DFT results

compound	symmetry	method	result
MnTi2O5	C2/c	r2SCAN+U	mean local plus induced spin moment per Mn atom 5 μB
V3WMo3	P21/m	DFT-r2SCAN	DOS at the Fermi level (SOC included) 0.57 per eV per atom
BaVSe2S	Amm2	DFT-r2SCAN	formation energy -1.5 eV atom⁻¹
Pd2AuSn4	C2/m	DFT-r2SCAN	avg. Bader vol. (Pd) 20.6 Å^3; avg. Bader vol. (Au) 23.6 Å^3; avg. Bader vol. (Sn) 22.5 Å^3